| crystal | symmetry | functional | volume [Å³ per atom] |
|---|---|---|---|
| C$_{18}$H$_{10}$FeN$_4$ | P$\bar{1}$ | r²SCAN+rVV10 | 10.7 |
| Sc$_3$P$_2$Te | P6$_3$/mmc | r²SCAN | 20.8 |
| Ca$_2$SrGe | Cmcm | r²SCAN | 34.9 |
| PdNiLaGe$_2$ | P4/nmm | r²SCAN | 18.1 |
| Fe$_4$TaHf$_3$ | P4/mmm | r²SCAN | 15.2 |
| RhZr$_3$ | I$\bar{4}$2m | r²SCAN | 20.6 |
| Al$_{16}$Pd$_7$Sc$_6$ | Fm$\bar{3}$m | r²SCAN | 16.5 |
| AlInSr | Ima2 | r²SCAN | 27.4 |
| CuPbTl$_2$F$_6$ | P$\bar{1}$ | r²SCAN+U | 17.1 |
| AlMoMn$_2$ | Fm$\bar{3}$m | r²SCAN | 14.5 |
| VAlCa$_2$O$_5$ | Cm | r²SCAN+U | 12.0 |
| MgFe$_2$O$_9$P$_2$ | Pnma | r²SCAN+U | 11.4 |
| strontium hafnate | P4mm | r²SCAN | 14.0 |
| K$_2$BiCO$_7$P | P2$_1$/m | r²SCAN | 17.1 |
| WVMg$_2$O$_6$ | P1 | r²SCAN+U | 10.5 |
| PtTeS | P3m1 | r²SCAN+rVV10 | 21.0 |